Computed values

Si-N bond breaking by HF(aq) plus H3O⁺(aq) in SiBN modeled as a SiF3-NHBH2 cluster, 3 extra explicit H2O, [preassociated etchant] = 1 M, associative mechanism | ωB97M-V/C-PCM//B3LYP-D4 (remark: this method missed its lab check; in ωB97M-V/SMD it lies below a neighboring minimum, so is no barrier from that side) | ΔG(separated reactants → Si-N cleavage TS3) at 25 °C: 14.2 kJ mol⁻¹
Si-O bond breaking by H3PO4(aq) plus H3O⁺(aq) in SiO2 modeled as a SiF3-OSi(OH)3 cluster, 3 extra explicit H2O, [preassociated etchant] = 1 M, associative mechanism | LC-ωPBE-D3(BJ)/SMD//B3LYP-D4 (remark: this method missed its lab check; in ωB97M-V/SMD it lies below a neighboring minimum, so is no barrier from that side; a structure keeps a stray imaginary mode; the vibrations don't confirm a saddle) | ΔG(TS3, H transfer) vs. separated reactants at 25 °C: 38.0 kJ mol⁻¹
HO2⁻-mediated cleavage of the Si-N bond of the silicon nitride cluster model Si(NH2)F2-N(SiH3)2 in water, the O-O bond of HO2⁻ staying intact, 3 added explicit waters, c(etchant) = 1 mol/L, along the associative path | ωB97M-V/SMD//B3LYP-D4 (remark: this method missed its lab check; the vibrations don't confirm a saddle) | Gibbs energy of the third activated complex (Si-O bond forming) minus the summed Gibbs energies of the individual reactants at 25 °C: 3.7 kJ mol⁻¹
the aqueous cleavage of the Ge-Ge bond of Ge(OGeH3)2(GeH3)-GeH3 (a cluster model of germanium under its native oxide) by HF2⁻, 3 further explicit waters, etchant at 1 mol/L, direct path with no adduct | r2SCAN-D4/SMD//B3LYP-D4 (remark: this method missed its lab check; in ωB97M-V/SMD it lies below a neighboring minimum, so is no barrier from that side) | ΔG(TS3, H transfer) vs. separated reactants at 25 °C: 88.4 kJ mol⁻¹
wet chemical oxidation of the Al-N bond in AlN (cluster model Al(OH)2(H2O)-NH2) by aqueous Br2, microsolvated by 3 additional H2O, c(etchant) = 1 mol/L, oxidation in multiple steps | PBE0-D3(BJ)/SMD//B3LYP-D4 (remark: this method missed its lab check; a structure keeps a stray imaginary mode; includes the metal's uptake of water; the metal may hold too few waters) | ΔG(separated reactants → Al-N cleavage TS3) at 25 °C: 27.5 kJ mol⁻¹
Si–N bond-breaking reaction in the etching of SiCN by aqueous HF2⁻ with NH4⁺, modeled by the Si(CH3)(OH)2-NHSiH3 cluster, 3 extra explicit H2O, [preassociated etchant] = 1 M, associative mechanism | PBE0-D3(BJ)/SMD//B3LYP-D4 (remark: this method missed its lab check; in ωB97M-V/SMD it lies below a neighboring minimum, so is no barrier from that side) | ΔG(separated reactants → Si-N cleavage TS3) at 25 °C: 17.1 kJ mol⁻¹
cleavage of the Si–N bond in the silicon nitride model cluster Si(NH2)(OH)2-NH2 by aqueous OH⁻ in the presence of N(CH3)4⁺, 3 extra explicit H2O, [preassociated etchant] = 1 M, associative mechanism | ωB97M-V/C-PCM//B3LYP-D4 (remark: this method missed its lab check; in ωB97M-V/SMD it lies below a neighboring minimum, so is no barrier from that side) | G(TS3, Si-N breaking + H transfer) − G(separated reactants) at 25 °C: 0.7 kJ mol⁻¹
hydrolytic cleavage of Si-O in SiF3-OH facilitated by H3PO4, in water, 3 added explicit waters, c(etchant) = 1 mol/L, along the associative path | LC-ωPBE-D3(BJ)/SMD//B3LYP-D4 (remark: this method missed its lab check; in ωB97M-V/SMD it lies below a neighboring minimum, so is no barrier from that side; a structure keeps a stray imaginary mode) | ΔG(TS3, H transfer) vs. separated reactants at 25 °C: 9.1 kJ mol⁻¹
the aqueous cleavage of the Si-N bond of Si(CH3)2(NH2)-NHSiH3 (a cluster model of SiCN) by HF with HCl, 3 further explicit waters, etchant at 1 mol/L, its parts already together, associative path | PBE0-D3(BJ)/SMD//B3LYP-D4 (remark: this method missed its lab check; the vibrations don't confirm a saddle) | ΔG(separated reactants → Si-N cleavage TS3) at 25 °C: -52.8 kJ mol⁻¹
the aqueous cleavage of the Hf-O bond of Hf(OH)F2-OHf(OH)3 (a cluster model of HfO2) by H3PO4, 3 further explicit waters, etchant at 1 mol/L, a path on which the metal first binds the new group | ωB97M-V/SMD//B3LYP-D4 (remark: this method missed its lab check; no saddle was found, so a constrained structure stands in for it; in ωB97M-V/SMD it lies below a neighboring minimum, so is no barrier from that side; includes the metal's uptake of water; the metal may hold too few waters; forms with a further bridge, which can be much lower, were left out) | ΔG(separated reactants → Hf-O cleavage TS3) at 25 °C: -116.5 kJ mol⁻¹
aqueous hydrolysis of the B-N bond in the boron nitride cluster model B(OH)2-NHBH2, pure water, 3 explicit water molecules added, via the associative pathway | ωB97M-V/SMD//B3LYP-D4 (remark: this method missed its lab check; in ωB97M-V/SMD it lies below a neighboring minimum, so is no barrier from that side) | ΔG(separated reactants → B-N cleavage TS3) at 25 °C: 63.1 kJ mol⁻¹
aqueous cleavage of the Si-P bond of SiH2(OH)-PH2 (a cluster model of phosphorus-doped silicon) by HF with H3O⁺, 3 extra explicit H2O, [preassociated etchant] = 1 M, associative mechanism | LC-ωPBE-D3(BJ)/SMD//B3LYP-D4 (remark: this method missed its lab check; no saddle was found, so a constrained structure stands in for it; in ωB97M-V/SMD it lies below a neighboring minimum, so is no barrier from that side) | Gibbs energy of the third activated complex (Si-O bond forming) minus the summed Gibbs energies of the individual reactants at 25 °C: 2.6 kJ mol⁻¹
Sn–O bond-breaking step in the wet etching of SnO2 (modeled by the Sn(OH)3-OSn(OH)3 cluster) by aqueous HO2⁻ with retention of the etchant's O–O bond, 1 M etchant, 3 more waters treated explicitly, bond from the metal to the incoming group forms first | PBE0-D3(BJ)/SMD//B3LYP-D4 (remark: this method missed its lab check; no saddle was found, so a constrained structure stands in for it; includes the metal's uptake of water; the metal may hold too few waters; forms with a further bridge, which can be much lower, were left out) | ΔG(separated reactants → Sn-O cleavage TS3) at 25 °C: -86.1 kJ mol⁻¹
the aqueous cleavage of the Si-N bond of Si(OSi(OH)3)(OH)2-NHSiH3 (a cluster model of nitride with silica on it) by F⁻ with NH4⁺, 3 further explicit waters, etchant at 1 mol/L, its parts already together, associative path | ωB97M-V/C-PCM//B3LYP-D4 (remark: this method missed its lab check; in ωB97M-V/SMD it lies below a neighboring minimum, so is no barrier from that side) | ΔG(TS3, H transfer) vs. separated reactants at 25 °C: 20.2 kJ mol⁻¹ | Gibbs free energy of the fourth transition state (Si-N bond cleavage) relative to the separated reactants at 25 °C: 26.2 kJ mol⁻¹
H2SO5-induced Ge–Ge bond oxidation in a GeH2(OH)-GeH3 cluster modeling elemental Ge under aqueous conditions, 3 additional explicit water molecules, 1 M preassociated etchant, stepwise oxidation | ωB97M-V/SMD//B3LYP-D4 (remark: this method missed its lab check; probably too high, as this functional overestimates saddles with a long O-O bond) | Gibbs energy of the third transition state relative to the separated reactants (2 Ge-O bonds form, Ge-Ge breaks, O-O breaks and H transfer, 25 °C): 116.3 kJ/mol
W-N bond breaking by aqueous H3PO4 etchant on surface-oxidized W nitride (surface cluster model WO2(OH)-NHWO2OH), 1 M etchant, 3 more waters treated explicitly, bond from the metal to the incoming group forms first | ωB97M-V/SMD//B3LYP-D4 (remark: this method missed its lab check; the vibrations don't confirm a saddle; includes the metal's uptake of water; the metal may hold too few waters; forms with a further bridge, which can be much lower, were left out) | ΔG(separated reactants → W-N cleavage TS3) at 25 °C: -34.8 kJ mol⁻¹
aqueous cleavage of the B-O bond of B(OH)F-OSi(OH)3 (a cluster model of borosilicate glass) by HF with HCl, 3 extra explicit H2O, [preassociated etchant] = 1 M, associative mechanism | ωB97M-V/C-PCM//B3LYP-D4 (remark: this method missed its lab check; no saddle was found, so a constrained structure stands in for it) | G(TS3, B-O breaking + H transfer) − G(separated reactants) at 25 °C: 18.1 kJ mol⁻¹
F⁻-induced Si–N bond scission in Si(NH2)2(OH)-NHSiH3 (a cluster representing silicon nitride) in water, 2 added explicit waters, c(etchant) = 1 mol/L, along the associative path | ωB97M-V/C-PCM//B3LYP-D4 (remark: this method missed its lab check; in ωB97M-V/SMD it lies below a neighboring minimum, so is no barrier from that side) | G(TS3, Si-N breaking + H transfer) − G(separated reactants) at 25 °C: 69.7 kJ mol⁻¹
the aqueous cleavage of the Si-O bond of Si(OH)F2-OH by HF with H3PO4, 3 further explicit waters, etchant at 1 mol/L, its parts already together, associative path | r2SCAN-D4/SMD//B3LYP-D4 (remark: this method missed its lab check; a structure keeps a stray imaginary mode) | ΔG(separated reactants → Si-O cleavage TS3) at 25 °C: 19.4 kJ mol⁻¹
oxidation of the In–As bond in InAs (modeled as the cluster In(OH)2(H2O)-AsH2) by H2O2 together with H3O⁺ in water, 3 additional explicit water molecules, 1 M preassociated etchant, stepwise oxidation | ωB97M-V/C-PCM//B3LYP-D4 (remark: this method missed its lab check; the vibrations don't confirm a saddle; includes the metal's uptake of water; the metal may hold too few waters) | ΔG(separated reactants → In-As cleavage TS3) at 25 °C: -314.5 kJ mol⁻¹
aqueous OH⁻ attack on the Si-H bond of Si(SiH3)2(OH)-H, a cluster model of silicon, in the presence of N(CH3)4⁺, 3 extra explicit H2O, [preassociated etchant] = 1 M, associative mechanism | ωB97M-V/SMD//B3LYP-D4 (remark: this method missed its lab check; in ωB97M-V/SMD it lies below a neighboring minimum, so is no barrier from that side) | ΔG(TS3, H transfer) vs. separated reactants at 25 °C: 12.2 kJ mol⁻¹
the aqueous cleavage of the Si-Si bond of Si(SiH3)(OH)2-SiH3 (a cluster model of silicon) by HF2⁻, 2 further explicit waters, etchant at 1 mol/L, associative path | ωB97M-V/SMD//B3LYP-D4 (remark: this method missed its lab check; in ωB97M-V/SMD it lies below a neighboring minimum, so is no barrier from that side) | G(TS3, 3 H transfers) − ΣG(isolated reactants) at 25 °C: 30.2 kJ mol⁻¹
the aqueous oxidation of the Si-C bond of Si(OH)F2-CH2SiH3 (a cluster model of SiC or SiCO) by H2O2 with F⁻, 3 further explicit waters, etchant at 1 mol/L, its parts already together, multistep oxidation | ωB97M-V/C-PCM//B3LYP-D4 (remark: this method missed its lab check; probably too high, as this functional overestimates saddles with a long O-O bond) | Gibbs energy of the third transition state relative to the separated reactants (C-O forms, Si-C breaks, O-O breaks and H transfer, 25 °C): 122.0 kJ/mol
wet HF + HCl etching of the Si–O bond in Si(OH)2–O of the cyclic strained-SiO2 model Si(OH)2O(SiH2O)2, aqueous, 3 extra explicit H2O, [preassociated etchant] = 1 M, associative mechanism | r2SCAN-D4/SMD//B3LYP-D4 (remark: this method missed its lab check; in ωB97M-V/SMD it lies below a neighboring minimum, so is no barrier from that side) | G(TS3, Si-O breaking + H transfer) − G(separated reactants) at 25 °C: 36.5 kJ mol⁻¹
aqueous cleavage of the Ge-Ge bond of GeH(GeH3)(OH)-GeH3 (a cluster model of germanium) by HF with H3O⁺, 3 extra explicit H2O, [preassociated etchant] = 1 M, associative mechanism | r2SCAN-D4/SMD//B3LYP-D4 (remark: this method missed its lab check; in ωB97M-V/SMD it lies below a neighboring minimum, so is no barrier from that side) | ΔG(TS3, H transfer) vs. separated reactants at 25 °C: 134.3 kJ mol⁻¹
aqueous cleavage of the Si-Si bond of SiH(OSiH3)2-SiH3 (a cluster model of silicon's native oxide) by water (helped by NH3), 3 added explicit waters, c(etchant) = 1 mol/L, along the associative path | LC-ωPBE-D3(BJ)/SMD//B3LYP-D4 (remark: this method missed its lab check; in ωB97M-V/SMD it lies below a neighboring minimum, so is no barrier from that side) | ΔG(TS3, H transfer) vs. separated reactants at 25 °C: 27.1 kJ mol⁻¹
cleavage of the Si-N bond in Si(NH2)F2-N(SiH3)2 (Si3N4 cluster model) by aqueous HF in the presence of H3PO4, 3 extra explicit H2O, [preassociated etchant] = 1 M, associative mechanism | ωB97M-V/SMD//B3LYP-D4 (remark: this method missed its lab check; in ωB97M-V/SMD it lies below a neighboring minimum, so is no barrier from that side) | G(TS3, 2 H transfers) − ΣG(isolated reactants) at 25 °C: -47.7 kJ mol⁻¹
F⁻-induced Si–N bond scission in Si(NH2)2(OH)-NH2 (a cluster representing silicon nitride) in water, 3 added explicit waters, c(etchant) = 1 mol/L, along the associative path | ωB97M-V/C-PCM//B3LYP-D4 (remark: this method missed its lab check; in ωB97M-V/SMD it lies below a neighboring minimum, so is no barrier from that side) | ΔG(TS3, H transfer) vs. separated reactants at 25 °C: 37.8 kJ mol⁻¹ | Gibbs free energy of the fourth transition state (Si-N bond cleavage) relative to the separated reactants at 25 °C: 34.3 kJ mol⁻¹
H3O⁺-mediated Si–N hydrolysis in the SiN_x cluster model Si(NHSiH3)2(NH2)-NHSiH3 in aqueous acid, 3 added explicit waters, c(etchant) = 1 mol/L, along the associative path | r2SCAN-D4/SMD//B3LYP-D4 (remark: this method missed its lab check; in ωB97M-V/SMD it lies below a neighboring minimum, so is no barrier from that side) | G(TS3, 2 H transfers) − ΣG(isolated reactants) at 25 °C: 2.1 kJ mol⁻¹
Si–O bond cleavage in Si(OH)2F-OH by H2O in the aqueous phase, pure water, 3 explicit water molecules added, via the associative pathway | ωB97M-V/SMD//B3LYP-D4 (remark: this method missed its lab check; in ωB97M-V/SMD it lies below a neighboring minimum, so is no barrier from that side) | ΔG(TS3, H transfer) vs. separated reactants at 25 °C: 43.0 kJ mol⁻¹
aqueous acid attack by H3O⁺ on cluster-modeled low-k organosilicate (Si(OH)3-CH3) with hydrolytic Si-C bond rupture, 4 extra explicit H2O, [etchant] = 1 M, dissociative mechanism | r2SCAN-D4/SMD//B3LYP-D4 (remark: this method missed its lab check; no saddle was found, so a constrained structure stands in for it; probably too high, as the hydronium must stay beside the bond) | ΔG(separated reactants → TS3, 25 °C) for Si–O formation coupled with 2 H transfers: 132.2 kJ mol⁻¹
aqueous peroxyacetic-acid/HF oxidation of the Ge-Si bond in Ge(OH)3-SiH3 (a SiGe cluster model), 3 additional explicit water molecules, 1 M preassociated etchant, stepwise oxidation | PBE0-D3(BJ)/SMD//B3LYP-D4 (remark: this method missed its lab check; in ωB97M-V/SMD it lies below a neighboring minimum, so is no barrier from that side) | ΔG(TS3, H transfer) vs. separated reactants at 25 °C: 37.6 kJ mol⁻¹ | Gibbs free energy of TS6 relative to separated reactants (H transfer, 25 °C): -1.8 kJ mol⁻¹